Simulation summary

Task: estimate the DFT-PBEsol result for a neutral I monovacancy (V_{I}) (site 2 of 2) in Ge1 I3 In1 [Cmcm] (30-atom simulation cell) (remark: doubtful).
Answer: total spin magnetic moment of the cell 0.317 μ_B and largest single-site spin moment (m_max) 0.031 μ_B

Q: What does HLE16 give for substitutional Li on the Zn site (Li_{Zn}) in K1 Sb1 Zn1 [P-6m2] (1 of 8 replaced) (remark: doubtful)?
A: The total spin magnetic moment of the cell is 0.388 μ_B and the largest single-site spin moment (m_max) is 0.059 μ_B.

Task: estimate the r2SCAN+D3(BJ)-ATM result for Cu substituting for Mg (next to 1 S and 3 Se) in MgCdSSe [Cm] (1 in 8) (remark: doubtful: the moment doesn't fit the electron count, so bands are partly filled on this k-mesh).
Answer: total spin magnetic moment of the cell 0.829 μ_B and largest single-site spin moment (m_max) 0.319 μ_B

Task: estimate the DFT (LDA) result for a neutral Se monovacancy (V_{Se}) (site 2 of 5) in Hf2 S1 Se5 Sn1 [P3m1] (36-atom simulation cell) (remark: doubtful: the moment doesn't fit the electron count, so bands are partly filled on this k-mesh).
Answer: total spin magnetic moment of the cell 1.147 μ_B and largest single-site spin moment (m_max) 0.287 μ_B

Task: estimate the DFT-HSE06 result for a neutral As monovacancy (V_{As}) (site 2 of 2) in Al1 As1 In3 P3 [Cm] (32-atom simulation cell) (remark: doubtful).
Answer: total spin magnetic moment of the cell 0.500 μ_B and largest single-site spin moment (m_max) 0.052 μ_B

Task: estimate the LAK result for Ta substituting for Ti in LiNbO3-type MgTiO3 [R3c] (1 in 8).
Answer: total spin magnetic moment of the cell 1 μ_B and largest single-site spin moment (m_max) 0.189 μ_B

Q: What does DFT-r2SCAN give for a neutral O monovacancy (V_{O}) (site 1 of 3) in melilite-type Sr2MnSi2O7 (48-atom simulation cell)?
A: The total spin magnetic moment of the cell is 20 μ_B and the largest single-site spin moment (m_max) is 4.209 μ_B.

Task: estimate the DFT-PBEsol result for substitutional Fe on the Zn site (Fe_{Zn}) in ilmenite ZnSnO3 (1 of 8 replaced) (remark: doubtful: the moment doesn't fit the electron count, so bands are partly filled on this k-mesh).
Answer: total spin magnetic moment of the cell 4.373 μ_B and largest single-site spin moment (m_max) 3.618 μ_B